Relaxed structures from a DFT study of Au at the Σ19 (116)[1-10] symmetric tilt grain boundary in bcc Mo

They can include metastable forms and reference structures, such as a clean host or a free molecule. Learned potentials proposed many of the starting structures, and made any amorphous part.

A periodic cell (AuMo108), relaxed in r2SCAN with the first 14 atoms held:
109
Lattice="4.4559 6.867 0 -4.4559 6.867 0 0 0 28.1963" pbc="T T T"
Mo 1.114 2.808 0.49
Mo -1.114 4.983 0.503
Mo 1.114 9.675 0.49
Mo -1.114 11.85 0.503
Mo -3.342 7.111 1.03
Mo 1.114 7.111 1.03
Mo -1.114 2.448 1.872
Mo -1.114 9.315 1.872
Mo -1.114 6.894 26.593
Mo 3.342 6.894 26.593
Mo 1.114 4.845 27.133
Mo 1.114 11.712 27.133
Mo -1.114 2.544 27.307
Mo -1.114 9.411 27.307
Mo 1.112 4.703 2.186
Mo 1.112 11.571 2.185
Mo -1.117 6.807 2.616
Mo 3.34 6.808 2.616
Mo 1.112 2.084 3.301
Mo 1.112 8.951 3.3
Mo -1.118 4.303 3.713
Mo -1.117 11.17 3.713
Mo -3.346 6.455 4.201
Mo 1.11 6.454 4.2
Mo -1.118 1.745 4.776
Mo -1.118 8.612 4.779
Mo 1.109 3.931 5.246
Mo 1.109 10.8 5.247
Mo -1.121 6.104 5.726
Mo 3.337 6.103 5.723
Mo -3.348 8.259 6.274
Mo 1.108 8.259 6.269
Mo -1.12 3.569 6.771
Mo -1.122 10.431 6.768
Mo -3.348 5.737 7.266
Mo 1.106 5.738 7.264
Mo -1.125 7.894 7.805
Mo 3.336 7.898 7.794
Mo 1.105 3.204 8.298
Mo 1.107 10.073 8.298
Mo -1.121 5.38 8.791
Mo 3.334 5.372 8.781
Mo -3.351 7.545 9.305
Mo 1.105 7.549 9.288
Mo -1.123 2.853 9.839
Mo -1.126 9.701 9.83
Mo 1.1 5.028 10.28
Mo 1.102 11.885 10.282
Mo 3.33 7.192 10.831
Mo -1.123 7.184 10.86
Mo 1.101 2.467 11.364
Mo 1.108 9.326 11.359
Mo -1.135 4.702 11.811
Mo -1.124 11.535 11.777
Mo 1.197 6.874 12.258
Mo -3.459 6.86 12.358
Mo -1.134 2.079 12.966
Mo -1.13 8.86 12.958
Mo 1.151 4.314 13.188
Mo 1.067 11.174 13.202
Mo 1.067 1.922 14.611
Mo -1.098 4.014 14.614
Au 0.194 6.443 14.625
Mo -2.327 6.495 14.611
Mo 1.182 8.873 14.631
Mo -1.136 10.841 14.604
Mo 3.42 6.569 15.117
Mo 1.18 4.35 16.044
Mo 1.078 11.196 16.041
Mo -1.114 2.143 16.334
Mo -1.113 8.891 16.307
Mo -3.42 6.898 16.904
Mo 1.214 6.915 16.984
Mo -1.108 4.767 17.43
Mo -1.105 11.575 17.468
Mo 1.126 2.532 17.896
Mo 1.122 9.39 17.904
Mo -1.11 7.245 18.408
Mo 3.353 7.25 18.406
Mo 1.123 5.088 18.969
Mo 1.12 11.94 18.972
Mo -1.104 2.921 19.419
Mo -1.108 9.765 19.427
Mo -3.333 7.61 19.947
Mo 1.124 7.614 19.96
Mo -1.104 5.449 20.454
Mo 3.352 5.443 20.456
Mo 1.121 3.284 20.963
Mo 1.123 10.152 20.965
Mo -1.108 7.973 21.447
Mo 3.351 7.973 21.448
Mo -3.333 5.824 22.002
Mo 1.12 5.824 22.002
Mo -1.107 3.651 22.479
Mo -1.108 10.515 22.482
Mo -3.338 8.349 22.98
Mo 1.12 8.349 22.984
Mo -1.109 6.184 23.503
Mo 3.348 6.183 23.504
Mo 1.119 4.025 24.024
Mo 1.118 10.892 24.023
Mo -1.109 1.821 24.449
Mo -1.109 8.688 24.448
Mo 1.118 6.55 25.07
Mo -3.338 6.551 25.07
Mo -1.111 4.417 25.536
Mo -1.11 11.283 25.537
Mo 1.116 2.176 25.947
Mo 1.116 9.043 25.948

A periodic cell (AuMo107), relaxed in r2SCAN with the first 14 atoms held:
108
Lattice="4.4559 6.867 0 -4.4559 6.867 0 0 0 28.1963" pbc="T T T"
Mo 1.114 2.808 0.49
Mo -1.114 4.983 0.503
Mo 1.114 9.675 0.49
Mo -1.114 11.85 0.503
Mo -3.342 7.111 1.03
Mo 1.114 7.111 1.03
Mo -1.114 2.448 1.872
Mo -1.114 9.315 1.872
Mo -1.114 6.894 26.593
Mo 3.342 6.894 26.593
Mo 1.114 4.845 27.133
Mo 1.114 11.712 27.133
Mo -1.114 2.544 27.307
Mo -1.114 9.411 27.307
Mo 1.114 4.698 2.201
Mo 1.113 11.564 2.201
Mo -1.114 6.803 2.635
Mo 3.341 6.802 2.635
Mo 1.113 2.076 3.318
Mo 1.113 8.942 3.319
Mo -1.114 4.29 3.734
Mo -1.116 11.157 3.734
Mo -3.343 6.441 4.228
Mo 1.113 6.441 4.226
Mo -1.113 1.728 4.797
Mo -1.115 8.595 4.798
Mo 1.114 3.909 5.28
Mo 1.113 10.778 5.276
Mo -1.113 6.082 5.758
Mo 3.339 6.082 5.757
Mo -3.343 8.231 6.312
Mo 1.113 8.231 6.317
Mo -1.117 3.542 6.808
Mo -1.112 10.409 6.808
Mo -3.343 5.713 7.312
Mo 1.113 5.703 7.309
Mo -1.111 7.867 7.837
Mo 3.337 7.867 7.837
Mo 1.113 3.162 8.349
Mo 1.112 10.047 8.337
Mo -1.111 5.343 8.828
Mo 3.337 5.343 8.828
Mo -3.342 7.495 9.365
Mo 1.113 7.514 9.365
Mo -1.113 2.799 9.887
Mo -1.115 9.667 9.887
Mo 1.113 5.007 10.334
Mo 1.113 11.864 10.323
Mo -1.126 7.146 10.896
Mo 3.352 7.146 10.895
Mo 1.113 2.374 11.421
Mo 1.114 9.298 11.401
Mo -1.122 4.658 11.817
Mo -1.108 11.524 11.817
Mo -3.343 6.787 12.493
Au 1.115 6.82 12.777
Mo -1.169 1.938 13.047
Mo -1.062 8.804 13.048
Mo 1.112 4.112 13.18
Mo 1.113 11.141 13.207
Mo 1.115 1.877 14.606
Mo -1.103 4.062 14.57
Mo -1.126 10.931 14.569
Mo 1.113 8.825 14.729
Mo -1.11 6.637 15.163
Mo 3.335 6.638 15.164
Mo 1.114 4.45 15.957
Mo 1.113 11.327 15.961
Mo -1.113 2.191 16.309
Mo -1.116 9.058 16.308
Mo -3.343 6.951 16.751
Mo 1.113 6.96 16.767
Mo -1.109 4.811 17.413
Mo -1.121 11.677 17.413
Mo 1.113 2.592 17.83
Mo 1.113 9.473 17.858
Mo -1.114 7.308 18.34
Mo 3.339 7.307 18.34
Mo -3.342 5.149 18.904
Mo 1.113 5.144 18.907
Mo -1.116 2.961 19.383
Mo -1.113 9.828 19.383
Mo -3.342 7.654 19.871
Mo 1.114 7.656 19.874
Mo -1.114 5.499 20.414
Mo 3.342 5.498 20.414
Mo 1.113 3.325 20.916
Mo 1.113 10.195 20.924
Mo -1.116 8.018 21.412
Mo 3.342 8.018 21.411
Mo -3.342 5.863 21.961
Mo 1.114 5.864 21.962
Mo -1.114 3.687 22.449
Mo -1.115 10.554 22.449
Mo -3.342 8.379 22.944
Mo 1.114 8.379 22.944
Mo -1.114 6.21 23.478
Mo 3.342 6.21 23.478
Mo 1.114 4.048 23.997
Mo 1.115 10.916 23.999
Mo -1.114 1.843 24.43
Mo -1.115 8.71 24.43
Mo -3.342 6.566 25.049
Mo 1.114 6.567 25.049
Mo -1.114 4.431 25.524
Mo -1.114 11.298 25.524
Mo 1.113 2.188 25.93
Mo 1.113 9.055 25.93

A periodic cell (AuMo107), relaxed in r2SCAN with the first 14 atoms held:
108
Lattice="4.4559 6.867 0 -4.4559 6.867 0 0 0 28.1963" pbc="T T T"
Mo 1.114 2.808 0.49
Mo -1.114 4.983 0.503
Mo 1.114 9.675 0.49
Mo -1.114 11.85 0.503
Mo -3.342 7.111 1.03
Mo 1.114 7.111 1.03
Mo -1.114 2.448 1.872
Mo -1.114 9.315 1.872
Mo -1.114 6.894 26.593
Mo 3.342 6.894 26.593
Mo 1.114 4.845 27.133
Mo 1.114 11.712 27.133
Mo -1.114 2.544 27.307
Mo -1.114 9.411 27.307
Mo 1.115 4.702 2.2
Mo 1.115 11.569 2.2
Mo -1.114 6.809 2.637
Mo 3.343 6.808 2.637
Mo 1.115 2.085 3.318
Mo 1.114 8.951 3.318
Mo -1.114 4.3 3.734
Mo -1.114 11.167 3.735
Mo -3.342 6.454 4.226
Mo 1.114 6.454 4.226
Mo -1.113 1.745 4.803
Mo -1.113 8.611 4.803
Mo 1.116 3.93 5.279
Mo 1.115 10.797 5.279
Mo -1.113 6.101 5.762
Mo 3.343 6.101 5.761
Mo -3.341 8.256 6.311
Mo 1.115 8.256 6.311
Mo -1.113 3.566 6.808
Mo -1.113 10.429 6.811
Mo -3.342 5.737 7.308
Mo 1.116 5.736 7.308
Mo -1.113 7.889 7.85
Mo 3.343 7.891 7.851
Mo 1.115 3.2 8.346
Mo 1.116 10.067 8.345
Mo -1.113 5.376 8.84
Mo 3.343 5.372 8.835
Mo -3.34 7.538 9.369
Mo 1.116 7.537 9.369
Mo -1.112 2.843 9.876
Mo -1.112 9.698 9.896
Mo 1.12 5.036 10.332
Mo 1.112 11.904 10.332
Mo -1.111 7.175 10.936
Mo 3.344 7.183 10.927
Mo 1.12 2.443 11.416
Mo 1.112 9.31 11.416
Mo -1.112 4.701 11.833
Mo -1.113 11.55 11.833
Mo -3.342 6.841 12.49
Mo 1.118 6.842 12.491
Mo -1.112 2.08 12.948
Mo -1.113 8.876 13.043
Mo 1.119 4.298 13.218
Mo 1.113 11.164 13.218
Mo 1.091 1.858 14.626
Mo -1.112 4.035 14.586
Mo 1.142 8.726 14.628
Mo -1.112 10.849 14.608
Au 3.345 6.737 14.7
Mo -1.112 6.598 15.129
Mo 1.108 4.413 15.979
Mo 1.123 11.281 15.979
Mo -1.112 2.175 16.339
Mo -1.111 9.017 16.287
Mo -3.331 6.934 16.779
Mo 1.106 6.934 16.778
Mo -1.112 4.781 17.413
Mo -1.112 11.669 17.401
Mo 1.115 2.569 17.846
Mo 1.116 9.435 17.846
Mo -1.113 7.276 18.33
Mo 3.343 7.293 18.351
Mo 1.118 5.129 18.913
Mo 1.114 11.995 18.913
Mo -1.112 2.949 19.391
Mo -1.112 9.808 19.371
Mo -3.34 7.639 19.884
Mo 1.116 7.639 19.884
Mo -1.112 5.481 20.407
Mo 3.343 5.474 20.416
Mo 1.114 3.311 20.921
Mo 1.116 10.178 20.922
Mo -1.113 7.997 21.406
Mo 3.343 8 21.407
Mo -3.343 5.849 21.963
Mo 1.117 5.849 21.963
Mo -1.113 10.537 22.446
Mo -1.112 3.672 22.45
Mo -3.339 8.366 22.946
Mo 1.114 8.367 22.947
Mo -1.112 6.2 23.476
Mo 3.343 6.199 23.477
Mo 1.116 4.039 23.998
Mo 1.115 10.906 23.999
Mo -1.113 1.834 24.429
Mo -1.113 8.703 24.428
Mo -3.341 6.561 25.05
Mo 1.115 6.561 25.05
Mo -1.112 4.425 25.523
Mo -1.113 11.292 25.522
Mo 1.114 2.184 25.931
Mo 1.114 9.051 25.932

A periodic cell (AuMo107), relaxed in r2SCAN with the first 14 atoms held:
108
Lattice="4.4559 6.867 0 -4.4559 6.867 0 0 0 28.1963" pbc="T T T"
Mo 1.114 2.808 0.49
Mo -1.114 4.983 0.503
Mo 1.114 9.675 0.49
Mo -1.114 11.85 0.503
Mo -3.342 7.111 1.03
Mo 1.114 7.111 1.03
Mo -1.114 2.448 1.872
Mo -1.114 9.315 1.872
Mo -1.114 6.894 26.593
Mo 3.342 6.894 26.593
Mo 1.114 4.845 27.133
Mo 1.114 11.712 27.133
Mo -1.114 2.544 27.307
Mo -1.114 9.411 27.307
Mo 1.115 4.701 2.202
Mo 1.115 11.568 2.202
Mo -1.114 6.806 2.641
Mo 3.342 6.805 2.642
Mo 1.115 2.08 3.32
Mo 1.114 8.947 3.32
Mo -1.114 4.292 3.741
Mo -1.114 11.162 3.741
Mo -3.342 6.447 4.231
Mo 1.115 6.447 4.231
Mo -1.113 1.734 4.807
Mo -1.113 8.604 4.808
Mo 1.115 3.921 5.284
Mo 1.115 10.788 5.283
Mo -1.113 6.093 5.765
Mo 3.343 6.09 5.771
Mo -3.341 8.245 6.316
Mo 1.115 8.244 6.316
Mo -1.113 3.551 6.822
Mo -1.112 10.421 6.821
Mo -3.341 5.725 7.312
Mo 1.115 5.725 7.312
Mo -1.112 7.879 7.857
Mo 3.343 7.876 7.866
Mo 1.119 3.187 8.351
Mo 1.112 10.054 8.352
Mo -1.113 5.361 8.826
Mo 3.343 5.359 8.859
Mo -3.344 7.525 9.384
Mo 1.121 7.525 9.384
Mo -1.112 2.814 9.906
Mo -1.112 9.693 9.905
Mo 1.116 5.019 10.338
Mo 1.115 11.886 10.338
Mo -1.112 7.16 10.927
Mo 3.344 7.148 10.973
Mo 1.113 2.436 11.433
Mo 1.12 9.303 11.434
Mo -1.112 4.682 11.794
Mo -1.113 11.521 11.875
Mo -3.322 6.834 12.51
Mo 1.098 6.834 12.511
Mo -1.112 8.824 13.02
Mo -1.112 2.013 13.062
Mo 1.073 4.323 13.21
Mo 1.158 11.192 13.21
Mo 1.161 1.948 14.609
Mo -1.112 4.085 14.582
Mo 1.072 8.816 14.61
Au -1.112 11.024 14.616
Mo -1.113 6.657 15.138
Mo 3.343 6.801 15.064
Mo 1.038 4.453 15.975
Mo 1.194 11.319 15.974
Mo -1.112 2.193 16.302
Mo -1.112 8.986 16.31
Mo -3.352 6.949 16.71
Mo 1.127 6.949 16.711
Mo -1.112 11.654 17.345
Mo -1.113 4.81 17.438
Mo 1.113 2.586 17.827
Mo 1.117 9.453 17.827
Mo -1.113 7.291 18.335
Mo 3.342 7.287 18.314
Mo 1.119 5.138 18.901
Mo 1.111 12.006 18.901
Mo -1.113 2.951 19.376
Mo -1.113 9.829 19.375
Mo -3.343 7.647 19.852
Mo 1.117 7.647 19.853
Mo -1.113 5.49 20.421
Mo 3.343 5.487 20.386
Mo 1.121 3.319 20.91
Mo 1.108 10.185 20.91
Mo -1.113 8.01 21.402
Mo 3.342 8.009 21.401
Mo -3.342 5.855 21.957
Mo 1.116 5.856 21.957
Mo -1.113 3.679 22.442
Mo -1.114 10.547 22.442
Mo -3.341 8.37 22.934
Mo 1.115 8.371 22.935
Mo -1.113 6.207 23.475
Mo 3.343 6.202 23.467
Mo 1.113 4.043 23.992
Mo 1.116 10.911 23.992
Mo -1.114 1.837 24.427
Mo -1.114 8.708 24.423
Mo -3.341 6.565 25.044
Mo 1.114 6.564 25.044
Mo -1.114 4.427 25.52
Mo -1.113 11.296 25.52
Mo 1.114 2.186 25.926
Mo 1.113 9.052 25.926

A periodic cell (AuMo107), relaxed in r2SCAN with the first 14 atoms held:
108
Lattice="4.4559 6.867 0 -4.4559 6.867 0 0 0 28.1963" pbc="T T T"
Mo 1.114 2.808 0.49
Mo -1.114 4.983 0.503
Mo 1.114 9.675 0.49
Mo -1.114 11.85 0.503
Mo -3.342 7.111 1.03
Mo 1.114 7.111 1.03
Mo -1.114 2.448 1.872
Mo -1.114 9.315 1.872
Mo -1.114 6.894 26.593
Mo 3.342 6.894 26.593
Mo 1.114 4.845 27.133
Mo 1.114 11.712 27.133
Mo -1.114 2.544 27.307
Mo -1.114 9.411 27.307
Mo 1.115 4.693 2.203
Mo 1.115 11.558 2.203
Mo -1.114 6.797 2.637
Mo 3.343 6.796 2.638
Mo 1.114 2.066 3.319
Mo 1.114 8.927 3.315
Mo -1.115 4.278 3.738
Mo -1.112 11.144 3.738
Mo -3.342 6.429 4.224
Mo 1.115 6.423 4.232
Mo -1.112 8.575 4.805
Mo 3.342 8.576 4.804
Mo 1.115 3.893 5.28
Mo 1.115 10.758 5.279
Mo -1.111 6.059 5.758
Mo 3.342 6.059 5.758
Mo -3.341 8.209 6.314
Mo 1.115 8.207 6.313
Mo -1.107 3.514 6.813
Mo -1.119 10.381 6.812
Mo -3.34 5.682 7.293
Mo 1.116 5.68 7.329
Mo -1.11 7.833 7.862
Mo 3.342 7.833 7.862
Mo 1.116 3.147 8.343
Mo 1.115 10.002 8.342
Mo -1.108 5.315 8.824
Mo 3.339 5.314 8.825
Mo -3.339 7.465 9.367
Mo 1.117 7.46 9.388
Mo -1.114 2.757 9.894
Mo -1.109 9.624 9.894
Mo 1.116 11.838 10.289
Mo 1.116 4.945 10.383
Mo -1.097 7.098 10.975
Mo 3.33 7.099 10.975
Mo 1.116 2.274 11.388
Mo 1.116 9.222 11.414
Mo -1.202 4.609 11.775
Mo -1.023 11.477 11.775
Mo -3.34 6.794 12.519
Mo 1.116 6.906 12.581
Mo -1.087 2.01 13.069
Au 1.116 4.274 13.128
Mo -1.137 8.876 13.069
Mo 1.115 11.096 13.175
Mo -1.141 4.184 14.55
Mo 1.116 1.888 14.622
Mo 1.116 8.822 14.617
Mo -1.082 11.051 14.55
Mo -1.154 6.726 15.184
Mo 3.384 6.727 15.183
Mo 1.116 4.521 15.883
Mo 1.116 11.394 15.966
Mo -1.117 2.286 16.289
Mo -1.108 9.152 16.289
Mo 1.115 7.012 16.727
Mo -3.341 7.018 16.769
Mo -1.11 4.869 17.399
Mo -1.115 11.736 17.4
Mo 1.115 2.664 17.816
Mo 1.115 9.521 17.825
Mo -1.107 7.365 18.331
Mo 3.337 7.365 18.331
Mo -3.34 5.197 18.909
Mo 1.115 5.195 18.873
Mo -1.11 3.015 19.372
Mo -1.115 9.882 19.373
Mo -3.34 7.703 19.866
Mo 1.115 7.702 19.856
Mo -1.113 5.542 20.409
Mo 3.343 5.543 20.408
Mo 1.115 3.368 20.904
Mo 1.115 10.232 20.906
Mo -1.113 8.055 21.406
Mo 3.344 8.056 21.406
Mo 1.116 5.896 21.948
Mo -3.341 5.898 21.955
Mo -1.112 3.719 22.442
Mo -1.113 10.586 22.441
Mo -3.341 8.408 22.937
Mo 1.115 8.407 22.936
Mo -1.112 6.236 23.472
Mo 3.343 6.236 23.472
Mo 1.115 4.071 23.99
Mo 1.115 10.936 23.99
Mo -1.112 1.863 24.426
Mo -1.114 8.731 24.426
Mo -3.341 6.581 25.046
Mo 1.115 6.58 25.044
Mo -1.113 4.443 25.522
Mo -1.113 11.31 25.522
Mo 1.114 2.199 25.926
Mo 1.114 9.067 25.926

A periodic cell (AuMo107), relaxed in r2SCAN with the first 14 atoms held:
108
Lattice="4.4559 6.867 0 -4.4559 6.867 0 0 0 28.1963" pbc="T T T"
Mo 1.114 2.808 0.49
Mo -1.114 4.983 0.503
Mo 1.114 9.675 0.49
Mo -1.114 11.85 0.503
Mo -3.342 7.111 1.03
Mo 1.114 7.111 1.03
Mo -1.114 2.448 1.872
Mo -1.114 9.315 1.872
Mo -1.114 6.894 26.593
Mo 3.342 6.894 26.593
Mo 1.114 4.845 27.133
Mo 1.114 11.712 27.133
Mo -1.114 2.544 27.307
Mo -1.114 9.411 27.307
Mo 1.115 4.673 2.208
Mo 1.115 11.54 2.208
Mo -1.113 6.777 2.63
Mo 3.342 6.776 2.63
Mo 1.114 2.03 3.308
Mo 1.116 8.897 3.308
Mo -1.114 4.242 3.734
Mo -1.114 11.11 3.732
Mo -3.34 6.386 4.223
Mo 1.112 6.386 4.224
Mo -1.113 8.523 4.794
Mo 3.343 8.523 4.788
Mo 1.118 3.832 5.281
Mo 1.112 10.699 5.28
Mo -1.113 5.993 5.748
Mo 3.343 5.999 5.752
Mo -3.337 8.137 6.303
Mo 1.111 8.137 6.302
Mo -1.113 3.429 6.8
Mo -1.113 10.317 6.796
Mo -3.337 5.594 7.301
Mo 1.111 5.594 7.301
Mo 3.344 7.739 7.817
Mo -1.112 7.753 7.819
Mo 1.115 3.039 8.355
Mo 1.116 9.905 8.355
Mo -1.113 5.221 8.785
Mo 3.343 5.223 8.789
Mo -3.351 7.358 9.325
Mo 1.126 7.358 9.324
Mo -1.113 2.598 9.868
Mo -1.112 9.52 9.863
Mo 1.115 4.875 10.319
Mo 1.115 11.743 10.319
Mo 3.343 6.967 10.918
Au -1.11 6.957 11.143
Mo 1.176 2.05 11.475
Mo 1.055 8.917 11.475
Mo -1.113 4.28 11.672
Mo -1.113 11.339 11.701
Mo -1.113 1.867 13.025
Mo 1.105 4.022 13.042
Mo 1.124 10.888 13.043
Mo -1.114 8.81 13.184
Mo -3.356 6.576 13.595
Mo 1.126 6.576 13.595
Mo -1.113 4.355 14.434
Mo -1.114 11.216 14.439
Mo 1.114 2.09 14.762
Mo 1.115 8.958 14.762
Mo 3.341 6.844 15.189
Mo -1.114 6.851 15.21
Mo 1.108 4.679 15.887
Mo 1.12 11.547 15.887
Mo -1.114 2.453 16.284
Mo -1.114 9.332 16.318
Mo -3.341 7.167 16.794
Mo 1.112 7.167 16.794
Mo -1.115 4.991 17.369
Mo -1.114 11.861 17.367
Mo 1.114 2.797 17.849
Mo 1.113 9.664 17.85
Mo -1.114 7.483 18.326
Mo 3.342 7.483 18.322
Mo -3.342 5.315 18.885
Mo 1.114 5.315 18.885
Mo -1.114 3.126 19.368
Mo -1.114 9.995 19.378
Mo -3.343 7.814 19.887
Mo 1.114 7.814 19.887
Mo -1.114 5.639 20.404
Mo 3.342 5.638 20.403
Mo 1.112 3.461 20.921
Mo 1.114 10.329 20.921
Mo -1.114 8.14 21.403
Mo 3.341 8.141 21.402
Mo -3.342 5.976 21.958
Mo 1.114 5.976 21.958
Mo -1.114 3.791 22.441
Mo -1.114 10.658 22.444
Mo -3.342 8.475 22.944
Mo 1.114 8.474 22.943
Mo -1.114 6.292 23.476
Mo 3.342 6.292 23.476
Mo 1.114 4.123 23.998
Mo 1.114 10.989 23.998
Mo -1.114 1.908 24.423
Mo -1.115 8.775 24.424
Mo -3.342 6.613 25.055
Mo 1.113 6.613 25.055
Mo -1.114 4.468 25.523
Mo -1.114 11.336 25.525
Mo 1.113 2.224 25.929
Mo 1.115 9.092 25.929

A slab (AuMo107), relaxed in r2SCAN with the first 14 atoms held:
108
Lattice="4.4559 6.867 0 -4.4559 6.867 0 0 0 39.98" pbc="T T F"
Mo -1.113 6.954 18.646
Mo 3.343 6.954 18.646
Mo 1.115 4.88 19.193
Mo 1.115 11.747 19.193
Mo -1.113 2.616 19.312
Mo -1.113 9.483 19.312
Mo 1.115 2.745 20.704
Mo -1.113 4.949 20.741
Mo 1.115 9.612 20.704
Mo -1.113 11.816 20.741
Mo -3.341 7.062 21.288
Mo 1.115 7.062 21.288
Mo -1.113 2.389 22.086
Mo -1.113 9.256 22.086
Mo -1.113 4.173 6.501
Mo -1.113 11.04 6.501
Mo 1.115 1.929 7
Mo 1.115 8.796 7
Mo -1.113 6.519 7.425
Mo 3.343 6.519 7.425
Mo 1.115 4.429 7.796
Mo 1.115 11.296 7.796
Mo -1.113 2.311 8.276
Mo -1.113 9.178 8.276
Mo -3.341 6.999 8.816
Mo 1.115 6.999 8.816
Mo -1.113 4.839 9.397
Mo -1.113 11.706 9.397
Mo 1.115 2.671 9.898
Mo 1.115 9.538 9.897
Mo -1.113 7.359 10.407
Mo 3.343 7.359 10.407
Mo -3.341 5.187 10.885
Mo 1.115 5.187 10.885
Mo -1.113 3.008 11.396
Mo -1.113 9.875 11.396
Mo -3.341 7.707 11.908
Mo 1.115 7.707 11.908
Mo -1.113 5.546 12.44
Mo 3.343 5.546 12.44
Mo 1.115 3.385 12.954
Mo 1.115 10.252 12.954
Mo -1.113 8.073 13.437
Mo 3.343 8.073 13.437
Mo -3.341 5.915 13.975
Mo 1.115 5.915 13.975
Mo -1.113 3.742 14.47
Mo -1.113 10.609 14.47
Mo -3.341 8.43 14.959
Mo 1.115 8.43 14.959
Mo -1.113 6.264 15.511
Mo 3.343 6.264 15.511
Mo 1.115 4.11 16.024
Mo 1.115 10.977 16.023
Mo -1.113 1.899 16.449
Mo -1.113 8.766 16.449
Mo -3.341 6.627 17.087
Mo 1.115 6.627 17.088
Mo -1.113 4.5 17.547
Mo -1.113 11.367 17.547
Mo 1.115 2.258 17.934
Mo 1.115 9.125 17.934
Mo 1.115 4.634 22.435
Mo 1.115 11.502 22.434
Mo -1.113 6.748 22.872
Mo 3.343 6.748 22.872
Mo 1.115 2.022 23.546
Mo 1.115 8.887 23.539
Mo -1.113 4.236 23.959
Mo -1.113 11.103 23.959
Mo -3.341 6.386 24.46
Mo 1.115 6.383 24.465
Mo -1.114 8.545 25.032
Mo 3.343 8.545 25.032
Mo 1.115 3.862 25.514
Mo 1.115 10.73 25.514
Mo -1.113 6.035 26
Mo 3.342 6.035 26
Mo -3.341 8.19 26.545
Mo 1.115 8.196 26.531
Mo -1.111 3.503 27.026
Mo -1.115 10.369 27.026
Mo -3.341 5.659 27.54
Mo 1.115 5.668 27.562
Mo -1.116 7.825 28.073
Mo 3.345 7.824 28.073
Mo 1.114 3.129 28.589
Mo 1.115 9.99 28.585
Mo -1.104 5.307 29.087
Mo 3.333 5.307 29.087
Mo -3.341 7.466 29.575
Mo 1.114 7.485 29.557
Mo -1.12 2.785 30.081
Mo -1.107 9.652 30.081
Mo 1.114 4.975 30.643
Mo 1.114 11.829 30.586
Mo -1.092 7.118 31.176
Mo 3.321 7.118 31.176
Mo 1.114 2.365 31.648
Mo 1.114 9.268 31.709
Mo -1.175 4.51 32.157
Mo -1.052 11.377 32.157
Mo -3.342 6.631 32.53
Mo 1.114 6.752 32.502
Mo -1.009 2.147 33.013
Mo -1.218 9.014 33.013
Mo 1.114 11.131 33.477
Au 1.115 4.154 33.702

A slab (AuMo107), relaxed in r2SCAN with the first 14 atoms held:
108
Lattice="4.4559 6.867 0 -4.4559 6.867 0 0 0 39.98" pbc="T T F"
Mo -1.113 6.954 18.646
Mo 3.343 6.954 18.646
Mo 1.115 4.88 19.193
Mo 1.115 11.747 19.193
Mo -1.113 2.616 19.312
Mo -1.113 9.483 19.312
Mo 1.115 2.745 20.704
Mo -1.113 4.949 20.741
Mo 1.115 9.612 20.704
Mo -1.113 11.816 20.741
Mo -3.341 7.062 21.288
Mo 1.115 7.062 21.288
Mo -1.113 2.389 22.086
Mo -1.113 9.256 22.086
Mo -1.114 4.181 6.5
Mo -1.114 11.048 6.499
Mo 1.114 1.934 6.998
Mo 1.115 8.801 6.998
Mo -1.113 6.526 7.423
Mo 3.343 6.526 7.423
Mo 1.115 4.436 7.794
Mo 1.115 11.303 7.794
Mo -1.113 2.318 8.275
Mo -1.113 9.185 8.275
Mo -3.341 7.005 8.815
Mo 1.115 7.005 8.815
Mo -1.113 4.845 9.396
Mo -1.113 11.712 9.396
Mo 1.115 2.677 9.896
Mo 1.115 9.544 9.896
Mo -1.113 7.364 10.405
Mo 3.343 7.364 10.405
Mo -3.341 5.192 10.883
Mo 1.115 5.192 10.883
Mo -1.113 3.014 11.395
Mo -1.113 9.881 11.395
Mo -3.341 7.712 11.907
Mo 1.115 7.712 11.907
Mo -1.113 5.551 12.44
Mo 3.343 5.551 12.439
Mo 1.115 3.389 12.953
Mo 1.115 10.256 12.953
Mo -1.113 8.078 13.436
Mo 3.343 8.078 13.436
Mo -3.341 5.919 13.974
Mo 1.115 5.919 13.974
Mo -1.113 3.746 14.469
Mo -1.113 10.613 14.469
Mo -3.341 8.433 14.958
Mo 1.115 8.433 14.958
Mo -1.113 6.267 15.511
Mo 3.343 6.267 15.511
Mo 1.115 4.113 16.023
Mo 1.115 10.98 16.023
Mo -1.113 1.902 16.448
Mo -1.113 8.768 16.448
Mo -3.341 6.629 17.088
Mo 1.115 6.629 17.088
Mo -1.113 4.502 17.547
Mo -1.113 11.369 17.548
Mo 1.115 2.26 17.933
Mo 1.115 9.127 17.933
Mo 1.116 4.638 22.43
Mo 1.115 11.505 22.43
Mo -1.113 6.748 22.876
Mo 3.343 6.748 22.875
Mo 1.116 2.021 23.543
Mo 1.115 8.888 23.543
Mo -1.113 4.237 23.959
Mo -1.113 11.102 23.961
Mo -3.341 6.388 24.459
Mo 1.116 6.388 24.459
Mo -1.113 8.549 25.033
Mo 3.343 8.548 25.037
Mo 1.115 3.866 25.508
Mo 1.115 10.733 25.508
Mo -1.113 6.04 26.005
Mo 3.343 6.04 26.003
Mo -3.34 8.199 26.541
Mo 1.114 8.199 26.541
Mo -1.113 3.506 27.027
Mo -1.113 10.372 27.045
Mo -3.339 5.675 27.541
Mo 1.114 5.675 27.541
Mo -1.113 7.827 28.072
Mo 3.343 7.831 28.083
Mo 1.122 3.131 28.577
Mo 1.108 9.998 28.577
Mo -1.113 5.298 29.085
Mo 3.343 5.309 29.096
Mo -3.341 7.483 29.574
Mo 1.115 7.483 29.574
Mo -1.113 2.807 30.082
Mo -1.113 9.649 30.11
Mo 1.114 4.971 30.588
Mo 1.117 11.838 30.588
Mo -1.113 7.075 31.147
Mo 3.343 7.123 31.173
Mo 1.083 2.447 31.682
Mo 1.148 9.313 31.682
Mo -1.112 11.474 32.135
Mo -1.113 4.546 32.195
Mo -3.312 6.658 32.565
Mo 1.087 6.657 32.565
Mo -1.112 2.096 32.977
Au -1.113 8.863 33.253
Mo 1.18 4.235 33.447
Mo 1.052 11.103 33.447
